Simulation summary

Compound	Space group	Case	Method	Remark	Result
Cs<sub>2</sub>LiCrI<sub>6</sub>	P-3m1, #164	point defect S<sub>I</sub>, 1 in 18	PBEsol+DMFT	-	largest lasting moment of a d shell in the paramagnet 3.394 μB; largest instantaneous moment of a d shell 3.572 μB
Ni2CuIn2	P-3m1	(10-10) surface, 3.6 Å film	N12	doubtful: it includes the strain energy of another functional's geometry	surface energy 1.4 J/m2